KBiHf2O6 in P4mm by r²SCAN → density ρ 8.162 g/cc, average nearest-neighbor distance ⟨dNN⟩ 2.144 Å, a 5.862 Å, average of the 5 shortest interatomic distances from the Hf site 2.067 Å
Cs3RbNa4Se2Te2 in I4mm by HSE06 (remark: doubtful: it includes the strain energy of another functional's geometry) → energy of mixing ΔE_mix (reference states: Rb2Na2SeTe and Cs2Na2SeTe, both in space group P4mm) 0.618 meV/atom
Ga2V2Y in I4/mmm, at 20 gigapascals by PET-OMat-S (machine-learned potential) (remark: without LO-TO splitting) → highest optical phonon frequency at Γ 320 cm^-1
SnAu4Zn3 in Im-3m by PET-OMat-S (machine-learned potential) (remark: without LO-TO splitting) → highest optical phonon frequency at Γ 159 cm^-1